{"formula": "m-hafnium dioxide", "case": "(C_O + Sc_Hf) complex, charge +3, on the O site with 3 Hf at 2.04 to 2.14 Å, atom: O with 1 C at 1.36 Å, 1 Sc at 2.31 Å and 2 Hf at 2.31 to 2.33 Å, 1.4 Å from the defect", "xc": "r²SCAN", "ground-state Bader charge of O [e]": -1.29, "change in O Bader charge relative to the perfect crystal [e]": 0.00}
{"formula": "amorphous indium gallium zinc oxide with an atomic ratio of In:Ga:Zn = 2:3:1", "case": "Ga atom (bonded to 5 O; 3.78 Å from the defect) at interstitial H (charge -1; as H on metal; nearest metals Zn at 1.7 Å, Zn at 2.0 Å, In at 2.4 Å, In at 2.8 Å and Ga at 3.6 Å)", "xc": "LAK on r²SCAN geometries", "remark": "such values missed their lab check; a learned potential made the glass; usually not the lowest form at this charge; includes a lasting rearrangement of the glass", "⁷¹Ga C_Q [MHz]": -12.6}
{"formula": "antiparallel bilayer of H-WTe2 on GaS in AbbA AcA stacking", "case": "stacking notation starts at the bottom, capitals mark anions, common in-plane lattice imposed on the layers", "xc": "optB86b-vdW", "remark": "not checked against measurements", "potential step ΔV (upper minus lower vacuum) [mV]": 1.6}
{"formula": "amorphous In-Ga-O with In:Ga = 1:5", "case": "O atom (bonded to 3 Ga at 1.91 to 1.94 Å), quenched sample no. 8, free of defects", "xc": "r²SCAN with semicore states", "remark": "such values missed their lab check; a learned potential made the glass", "¹⁷O quadrupole coupling constant (C_Q) [MHz]": 4.28}
{"formula": "one zirconium atom incorporated on the titanium sublattice of TiSi at 0.8 Å below the Si/Ti-terminated (210) face", "case": "b shortest, a longest axis (b < c < a)", "xc": "rev-vdW-DF2", "vertical offset of Zr above the highest atoms of the clean substrate [Å]": -0.73, "off-site displacement of Zr [Å]": 0.11, "nearest-neighbor Zr–Si distance [Å]": 2.63, "nearest-neighbor Zr–Ti distance [Å]": 3.18, "Bader charge of the zirconium atom [e]": 1.20, "largest shift in a host atom's position [Å]": 0.11}
{"formula": "bare Ta(110)", "case": "ordered monolayer of the carboxylic acid C9H18O2 (R-COOH → RCOO* + ½ H2, R = octyl)", "xc": "optB88-vdW on rev-vdW-DF2 geometries", "remark": "not checked against measurements; a small difference, which magnifies errors; at one density or more, a carboxylate has bent over, and binds through its carbon too", "differential reaction energy per molecule from 4.35 to 5.21 molecules/nm² (negative = favorable) [eV]": -3.1}
{"formula": "bare Co(0001)", "case": "surface Co atom (bonded to 9 Co, and to O of the adsorbate; 0.1 Å above the adsorbate-free surface's top heavy atom) beside intact adsorbed H2O, coverage 1.19 per nm²", "xc": "RPBE ΔSCF on r²SCAN+rVV10 geometries", "remark": "its calibration, in a metal, may not carry over; about the mean of a spin-split line", "Co 2p3/2 core-level binding energy relative to EF (calibrated against one experimental peak) [eV]": 778.14}
{"formula": "TS2 of H2O attack on the Si–N bond in aqueous solution, SiF3–NHSiH3 Si3N4 model cluster", "case": "6 further explicit waters, in pure water, associative path; at this point: H transfer", "xc": "B3LYP-D4/C-PCM", "Si–N distance to the leaving group [Å]": 1.799, "imaginary frequency magnitude [cm^-1]": 981}
{"formula": "Ti2AlN", "sg": "P63/mmc, No. 194", "case": "Os_i defect", "xc": "PBEsol on r²SCAN geometries", "remark": "not checked against measurements", "dissolution energy of Os, referenced to bulk Os [eV]": 2.13}
{"formula": "gallium and yttrium co-doped AlN, hexagonal BN-like polymorph with planarity enforced, 8.33% and 8.33% of cation sites respectively", "case": "fully relaxed, single Al40Ga4Y4N48 SQS", "xc": "GGA-PBEsol", "remark": "the same calculation in HSE06 missed its lab check", "calculated band-gap energy (counting any defect levels) [eV]": 2.63}
{"formula": "Pt2Al3", "sg": "P-3m1, No. 164", "case": "free-standing 1.48 nm thick (01-12) film, number of atomic layers: 21, T: 300 K, transport axis: [01-1-1]", "xc": "RPBE on rescaled r²SCAN geometries", "remark": "not checked against measurements", "G_ball/W [G₀/nm]": 6.13, "Sharvin conductance per unit cross section GSh/A [×10¹⁵ S/m²]": 0.317, "(G_bal/A)/(G_bal/A)_bulk": 0.729, "(σ/τ)/(σ/τ)_bulk at equal constant τ": 0.403}
{"formula": "α-cristobalite SiO2(101) with 4.9 single silanols per nm²", "case": "S atom (in C2H6OSSb; bonded to H and Sb) of the adsorbed product of the step O-Sb(OEt)2* + H2S → O-Sb(OEt)(SH)* + EtOH (earlier: Sb(OEt)3 binds at O-H and loses OEt as EtOH), coverage 0.61 per nm²", "xc": "r²SCAN+rVV10", "remark": "the product may have lower forms", "S-H bond distance [Å]": 1.35, "S-Sb bond distance [Å]": 2.43, "height relative to the topmost heavy atom of the surface before adsorption [Å]": 2.6}
{"formula": "amorphous ZrF4", "case": "reaction Zr* + 4 F* + 3 C2H6(g) → Zr vacancy + ZrF(C2H5)3(g) + 3 HF(g) at a top Zr atom (originally bonded to 6 F), surface unit cell of 1.39 nm²", "xc": "ωB97M-V//r²SCAN+rVV10", "remark": "r2SCAN+rVV10 missed its lab check on which materials etch; one site of one small amorphous model", "ΔE_rxn per atom removed (overall reaction) [eV]": 10.49}
{"formula": "adsorbed Ag monomer at a type-B step (triangular microfacet) on Zn(0001)", "xc": "r²SCAN+rVV10", "remark": "this method missed its lab check on metal adatoms", "ΔE_ads at the bottom of the step, from the free atom (negative for exothermic adsorption) [eV]": -2.777}
{"formula": "aluminum (100) surface, bare before adsorption, with 0.8 × 10¹⁴ N atoms/cm² adsorbed", "case": "reaction 1/2 N2(g) → N(surface), surface unit cell of 1.27 nm²", "xc": "rev-vdW-DF2//r²SCAN+rVV10", "remark": "r2SCAN+rVV10 missed its lab check; a rebuilt layer, which a real surface needn't reach", "avg. reaction energy, zero to current coverage [eV]": -1.23}
{"formula": "magnesium and titanium co-doped AlN, hexagonal BN-like polymorph with planarity enforced, 8.33% and 8.33% of cation sites respectively", "case": "pinned to the wurtzite polymorph's (0001) surface mesh, biaxial in-plane strain of +1%, cation disorder from a single Al40Mg4Ti4N48 SQS", "xc": "r²SCAN+rVV10", "remark": "not checked against measurements", "energy relative to the wurtzite film [meV per formula unit]": 248.1}